DFT results

| Formula | Symmetry | Method | Result |
|---|---|---|---|
| Cs2SnO2 | P2_12_12_1 | r2SCAN+rVV10 | O 2p orbital occupancy per atom 5.2; band center ε_2p − E_VBM of occupied O states -2.22 eV |
| EuIrGe2 | Cmcm | r2SCAN | Eu 5d orbital occupancy per atom 1.7; band center ε_5d − EF of occupied Eu states -3.33 eV; Eu 4f orbital occupancy per atom 6.8; band center ε_4f − EF of occupied Eu states -0.36 eV; Ir 5d orbital occupancy per atom 8.1; band center ε_5d − EF of occupied Ir states -2.97 eV |